HISS predicts that cubic TiZn<sub>6</sub>O<sub>8</sub> in Fm-3m (+0.75% uniaxial strain along [111]) has a calculated band gap E<sub>g</sub> of 4.32 eV. DFT (LDA) gives orthorhombic Zr<sub>2</sub>ScN<sub>3</sub> in Immm (remark: doubtful: it includes the strain energy of another functional's geometry) an enthalpy of formation of -2.48 eV per atom. PET-OMat-S (machine-learned potential) gives trigonal MoV<sub>2</sub>TiN<sub>4</sub> in P3m1 a polycrystalline shear modulus in the Voigt-Reuss-Hill approximation of 225.7 GPa, an E<sub>Hill</sub> of 546.6 GPa, a C11 of 571.0 GPa, a C12 of 144.5 GPa, a C13 of 169.4 GPa and a C33 of 758.7 GPa. DFT-r2SCAN gives tetragonal CdZnAg<sub>2</sub>Au<sub>4</sub> in I4/mmm an enthalpy of formation of -0.13 eV per atom. DFT-HSE06 gives stannite Cu2MnSnS4 in I-42m (+1.5% biaxial strain in the (110) plane, other dimensions held) a calculated band gap E<sub>g</sub> of 1.24 eV. Experiment gives unstrained Cu2MnSnS4 (stannite, I-42m) a band gap of 1.59 eV (direct). SOGGA11 gives Li2InGaSe4 in I-4 (+1% uniaxial strain along [001]) an ε<sub>∞</sub> (isotropic average) of 5.076, an orientationally averaged refractive index in the long-wavelength limit of 2.253 and a birefringence Δn (n<sub>e</sub> − n<sub>o</sub>) of 0.080. DFT-PBEsol gives monoclinic Al<sub>2</sub>InAs<sub>2</sub>P in Cm (remark: doubtful) an ε<sub>∞</sub> (isotropic average) of 10.29 and an orientationally averaged refractive index in the long-wavelength limit of 3.207. DFT (LDA) gives tetragonal ordered Cd<sub>0.25</sub>Hg<sub>0.75</sub>Te in I-42m (remark: without LO-TO splitting) a highest Γ-point phonon frequency of 158 cm-1. r²SCAN+SOC gives tetragonal TiScGe in P4/nmm a mean density of states in a window of roughly ±0.4 eV centred on E<sub>F</sub> of 0.770 states/eV per atom. DFT-HSE06 predicts that tetragonal ZnNiSi in P4<sub>2</sub>/mmc has a mean density of states in a window of roughly ±0.2 eV centred on E<sub>F</sub> of 0.378 states/eV per atom. r²SCAN-L predicts that NiAl5 in C2/m has a mean atomic volume of 14.4 Å3/atom. DFT-PBEsol gives tetragonal InAg<sub>2</sub>BO<sub>4</sub> in I-4 (remark: without LO-TO splitting) a highest Γ-point phonon frequency of 838 cm-1.